DFT results

With PBEsol, we obtain for Au3Al in Immm a lattice constant a of 3.618 Å, a lattice constant b of 4.214 Å, a lattice constant c of 8.639 Å, a density of 15.58 g/cm³ and a mean distance to the nearest neighbour of 2.684 Å.
Calculations on infinite-layer CaCuO2 with r2SCAN yield a lattice constant a of 3.833 Å, a lattice constant c of 3.164 Å, a density of 4.844 g/cm³, a mean distance to the nearest neighbour of 2.059 Å, a shortest distance from O to its first shell of neighbours of 1.917 Å and a longest distance from O to its first shell of neighbours of 1.917 Å. Measurements on CaCuO2 (P4/mmm) find a = 3.85, c = 3.16 Å (tetragonal).
With r2SCAN, we obtain for Sn2Ge7Si3 in P3m1 a lattice constant a of 4.063 Å, a lattice constant c of 20.15 Å, a density of 4.785 g/cm³, a mean distance to the nearest neighbour of 2.455 Å, a shortest distance from Si to its first shell of neighbours of 2.362 Å and a longest distance from Si to its first shell of neighbours of 2.540 Å.
With r2SCAN, we obtain for V4MoAl in P4/mmm (at 4 GPa) a lattice constant a of 3.057 Å, a lattice constant c of 8.744 Å, a density of 6.641 g/cm³, a mean distance to the nearest neighbour of 2.572 Å, a shortest distance from Al to its first shell of neighbours of 2.642 Å and a longest distance from Al to its first shell of neighbours of 3.057 Å.